- GaB$_3$Sb$_4$ in No. 25: SevenNet-l3i5 (machine-learned potential) E$_{form}$ 0.3 eV atom⁻¹
- SrCd$_5$Se$_6$ in No. 12: DFT (PBEsol) polycrystalline shear modulus in the Voigt-Reuss-Hill approximation 28.52 GPa, E$_{VRH}$ 74.06 GPa, frequency of the highest optical mode at Γ in the computed cell 183.9 cm-1, Poisson's ratio (Hill) 0.298, longitudinal wave velocity of the polycrystalline aggregate 3.872 km/s, v$_t$ (polycrystal) 2.075 km/s